Computed values

1. Ti₃CN₂ in P3̄m1, +1.5% biaxial strain in the (0001) plane: PBE cell volume per atom 10.0 A^3/atom